{"compound": "SrCoPH", "space_group": "P4/nmm", "method": "DFT-r2SCAN", "V_zz(Sr) [×10²¹ V/m²]": -1.42, "EFG asymmetry (Sr)": 0.00, "magnitude of e²qQ/h at the Sr site [MHz]": 10.5, "highest NQR transition frequency for Sr [MHz]": 1.75, "V_zz(Co) [×10²¹ V/m²]": -2.86, "EFG asymmetry (Co)": 0.00}
{"compound": "EuNa2F6", "space_group": "Amm2", "method": "DFT-r2SCAN", "V_zz(Na) [×10²¹ V/m²]": 0.94, "EFG asymmetry (Na)": 0.30, "magnitude of e²qQ/h at the Na site [MHz]": 2.37, "highest NQR transition frequency for Na [MHz]": 1.20}
{"compound": "YCo4Al", "space_group": "F-43m", "method": "DFT-r2SCAN", "V_zz(Y) [×10²¹ V/m²]": 0.00, "V_zz(Co) [×10²¹ V/m²]": -2.76, "EFG asymmetry (Co)": 0.00, "magnitude of e²qQ/h at the Co site [MHz]": 28.1, "highest NQR transition frequency for Co [MHz]": 6.02, "V_zz(Al) [×10²¹ V/m²]": 0.00}
{"compound": "AlYBaTe4", "space_group": "P2_1/m", "method": "r2SCAN+rVV10", "V_zz(Ba) [×10²¹ V/m²]": -5.13, "EFG asymmetry (Ba)": 0.03, "magnitude of e²qQ/h at the Ba site [MHz]": 29.3, "highest NQR transition frequency for Ba [MHz]": 14.6, "V_zz(Y) [×10²¹ V/m²]": 5.86, "EFG asymmetry (Y)": 0.97}
{"compound": "La7BCl12", "space_group": "R-3", "method": "r2SCAN+rVV10", "V_zz(B) [×10²¹ V/m²]": 0.19, "EFG asymmetry (B)": 0.00, "magnitude of e²qQ/h at the B site [MHz]": 0.188, "highest NQR transition frequency for B [MHz]": 0.094}
{"compound": "AlGaPt2Fe2Ti2", "space_group": "P-4m2", "method": "DFT-r2SCAN", "V_zz(Al) [×10²¹ V/m²]": 0.14, "EFG asymmetry (Al)": 0.61, "magnitude of e²qQ/h at the Al site [MHz]": 0.503, "highest NQR transition frequency for Al [MHz]": 0.142}
{"compound": "LaCoAl4Si2", "space_group": "P4/mmm", "method": "DFT-r2SCAN", "V_zz(La) [×10²¹ V/m²]": 6.59, "EFG asymmetry (La)": 0.00, "magnitude of e²qQ/h at the La site [MHz]": 32.8, "highest NQR transition frequency for La [MHz]": 7.03, "V_zz(Co) [×10²¹ V/m²]": 1.40, "EFG asymmetry (Co)": 0.00}
{"compound": "CdCuRb2F6", "space_group": "Cmmm", "method": "r2SCAN+U", "V_zz(Rb) [×10²¹ V/m²]": -2.74, "EFG asymmetry (Rb)": 0.59, "magnitude of e²qQ/h at the Rb site [MHz]": 8.85, "highest NQR transition frequency for Rb [MHz]": 4.68, "V_zz(Cu) [×10²¹ V/m²]": 28.4, "EFG asymmetry (Cu)": 0.23}
{"compound": "ZrGaSr2S5", "space_group": "Cmc2_1", "method": "DFT-r2SCAN", "V_zz(Ga) [×10²¹ V/m²]": -6.11, "EFG asymmetry (Ga)": 0.93, "magnitude of e²qQ/h at the Ga site [MHz]": 25.3, "highest NQR transition frequency for Ga [MHz]": 14.3, "V_zz(Zr) [×10²¹ V/m²]": 3.93, "EFG asymmetry (Zr)": 0.71}
{"compound": "Na2Mg2US6", "space_group": "C2/m", "method": "DFT-r2SCAN", "V_zz(Na) [×10²¹ V/m²]": -0.39, "EFG asymmetry (Na)": 0.14, "magnitude of e²qQ/h at the Na site [MHz]": 0.985, "highest NQR transition frequency for Na [MHz]": 0.494, "V_zz(Mg) [×10²¹ V/m²]": 0.24, "EFG asymmetry (Mg)": 0.29}
{"compound": "Nb2CuLaO7Cl", "space_group": "Pbam", "method": "r2SCAN+U", "V_zz(Cl) [×10²¹ V/m²]": -15.3, "EFG asymmetry (Cl)": 0.49, "magnitude of e²qQ/h at the Cl site [MHz]": 30.3, "highest NQR transition frequency for Cl [MHz]": 15.7}
{"compound": "Fr2HF", "space_group": "I4_1/amd", "method": "r2SCAN+rVV10", "V_zz(Fr) [×10²¹ V/m²]": 0.49, "EFG asymmetry (Fr)": 0.19, "V_zz(H) [×10²¹ V/m²]": -0.017, "EFG asymmetry (H)": 0.00, "magnitude of e²qQ/h at the H site [MHz]": 0.0012, "highest NQR transition frequency for H [MHz]": 0.0009}
{"compound": "La2NpTaN6", "space_group": "P21/c", "method": "DFT-r2SCAN", "V_zz(La) [×10²¹ V/m²]": -10.2, "EFG asymmetry (La)": 0.25, "magnitude of e²qQ/h at the La site [MHz]": 50.9, "highest NQR transition frequency for La [MHz]": 10.8, "V_zz(Ta) [×10²¹ V/m²]": -6.02, "EFG asymmetry (Ta)": 0.79}
{"compound": "rhodium bromide", "space_group": "C2/m", "method": "r2SCAN+rVV10", "V_zz(Rh) [×10²¹ V/m²]": 1.15, "EFG asymmetry (Rh)": 0.00}
{"compound": "NaTiSn(PO4)3", "space_group": "R3c", "method": "DFT-r2SCAN", "V_zz(Na) [×10²¹ V/m²]": -1.00, "EFG asymmetry (Na)": 0.00, "magnitude of e²qQ/h at the Na site [MHz]": 2.50, "highest NQR transition frequency for Na [MHz]": 1.25, "V_zz(Ti) [×10²¹ V/m²]": -0.51, "EFG asymmetry (Ti)": 0.00}
{"compound": "AgMg4Sc5", "space_group": "P4/mmm", "method": "DFT-r2SCAN", "V_zz(Ag) [×10²¹ V/m²]": -3.19, "EFG asymmetry (Ag)": 0.00}
{"compound": "Rh6CrW", "space_group": "P4/mmm", "method": "DFT-r2SCAN", "V_zz(W) [×10²¹ V/m²]": -1.75, "EFG asymmetry (W)": 0.00, "V_zz(Cr) [×10²¹ V/m²]": 0.17, "EFG asymmetry (Cr)": 0.00, "magnitude of e²qQ/h at the Cr site [MHz]": 0.630, "highest NQR transition frequency for Cr [MHz]": 0.315}
{"compound": "Na4SeS", "space_group": "P4/mmm", "method": "DFT-r2SCAN", "V_zz(S) [×10²¹ V/m²]": -0.64, "EFG asymmetry (S)": 0.00, "magnitude of e²qQ/h at the S site [MHz]": 1.08, "highest NQR transition frequency for S [MHz]": 0.538}
{"compound": "Ir2Sr3O9", "space_group": "R-3c", "method": "DFT-r2SCAN", "V_zz(Sr) [×10²¹ V/m²]": -1.39, "EFG asymmetry (Sr)": 0.97, "magnitude of e²qQ/h at the Sr site [MHz]": 10.2, "highest NQR transition frequency for Sr [MHz]": 1.57}
{"compound": "UThNa2N4", "space_group": "P2/m", "method": "DFT-r2SCAN", "V_zz(Th) [×10²¹ V/m²]": 76.6, "EFG asymmetry (Th)": 0.49, "magnitude of e²qQ/h at the Th site [MHz]": 5760, "highest NQR transition frequency for Th [MHz]": 1657, "V_zz(U) [×10²¹ V/m²]": 69.6, "EFG asymmetry (U)": 0.40}
{"compound": "K3Pb2US6", "space_group": "C2/m", "method": "r2SCAN+rVV10", "V_zz(Pb) [×10²¹ V/m²]": -0.45, "EFG asymmetry (Pb)": 0.67}
{"compound": "Th2H2TeS2", "space_group": "R-3m", "method": "r2SCAN+rVV10", "V_zz(Th) [×10²¹ V/m²]": 30.2, "EFG asymmetry (Th)": 0.00, "magnitude of e²qQ/h at the Th site [MHz]": 2271, "highest NQR transition frequency for Th [MHz]": 681, "V_zz(H) [×10²¹ V/m²]": -0.44, "EFG asymmetry (H)": 0.00}
{"compound": "Rb2KMnH6", "space_group": "Fm-3m", "method": "DFT-r2SCAN", "V_zz(Rb) [×10²¹ V/m²]": -1.20, "EFG asymmetry (Rb)": 0.00, "magnitude of e²qQ/h at the Rb site [MHz]": 3.86, "highest NQR transition frequency for Rb [MHz]": 1.93, "V_zz(K) [×10²¹ V/m²]": 0.24, "EFG asymmetry (K)": 0.00}
{"compound": "In3Pt2NiSc3", "space_group": "P-62m", "method": "DFT-r2SCAN", "V_zz(Sc) [×10²¹ V/m²]": 2.47, "EFG asymmetry (Sc)": 0.18, "magnitude of e²qQ/h at the Sc site [MHz]": 13.1, "highest NQR transition frequency for Sc [MHz]": 2.81, "V_zz(Ni) [×10²¹ V/m²]": 3.36, "EFG asymmetry (Ni)": 0.00}